DFT results

Crystal  Symmetry  System  Functional  Remark  Result
copper  Fm$\bar{3}$m, #225  cleavage along a (100) plane doped with Cr at Cu sites, Cr coverage 3.92 atoms nm⁻² or 1 per 4 primitive 1×1 cells, no net cell charge, cleavage through a 1.79 Å interlayer gap  DFT-r2SCAN  -  traction (at a rigid opening of 0.25 Å) 17.3 GPa; traction (at a rigid opening of 0.45 Å) 22.4 GPa; traction (at a rigid opening of 0.58 Å) 23.1 GPa; traction (at a rigid opening of 0.65 Å) 22.9 GPa; traction (at a rigid opening of 0.9 Å) 20.5 GPa; traction (at a rigid opening of 1.4 Å) 12.7 GPa
amorphous In-Ga-O with In:Ga = 2:1  -  O atom (bonded to 3 In and 1 Ga; 3.73 Å from the defect) at an O vacancy holding one H (charge +1; as H on metal; the missing O was bonded to 2 In and 1 Ga; nearest metals Ga at 1.9 Å, In at 2.1 Å, In at 2.4 Å, Ga at 3.0 Å and In at 3.1 Å)  DFT-r2SCAN  such values missed their lab check; a learned potential made the glass  quadrupole coupling C_Q of ¹⁷O 1.93 MHz; field-gradient asymmetry η 0.38
(110) facet of MgF$_2$  -  reaction Mg(SCH3)* + F* + CH3SH(g) → Mg(SCH3)2* + HF(g) at a top Mg atom (originally bonded to 5 F), periodic surface cell, 1.58 nm² in area  RPBE//r2SCAN+rVV10  not checked against measurements; a state may be metastable  reaction energy of the ligand's uptake 1.98 eV
bare monoclinic HfO2(001)  -  etch step *HfCl + HCl(g) → *HfCl-Cl + H (on 1 O), where Cl is shared with Hf (HCl splitting its H-Cl bond; once the site has reacted with 1 HCl), 1.06 nm² cell  r2SCAN+rVV10  the surface is metastable, as it has a lower form  length of the new Hf-Cl bond in the product 2.54 Å